According to PBE, BaNi2(AsO4)2 in R-3 has a density of 5.05 g/cm³, an energy above competing phases of 27 meV/atom and a cohesive energy of 4.69 eV/atom.